First-principles data

Formula & Symmetry & Functional & Average nearest-neighbor distance at the 10-coordinate Ir site [Å] \\
\hline
PtIr$_{3}$SiGe$_{3}$ & Pm, no. 6 & PBE & 2.718 \\
PdIr3GeSi3 & Pm & PBEsol & 2.655 \\
IrCu$_{3}$Al$_{8}$ & C2, no. 5 & PBE & 2.578 \\
PtIr3GeSi3 & Pm & PBE & 2.687 \\
Pd$_{2}$Ir$_{2}$GeSi$_{3}$ & Pm, no. 6 & PBE & 2.655 \\
IrNi3SiGe3 & Pm & r2SCAN & 2.597 \\